WC predicts that a (0001)-oriented hcp cobalt metal surface [P6₃/mmc, #194] (6.0 Å thin film) has a density of states within about 0.2 eV of the Fermi level of 1.214 states/eV per atom, a spin polarisation near the Fermi level of -74.47 % and a largest spin moment on one atom of 1.747 μB.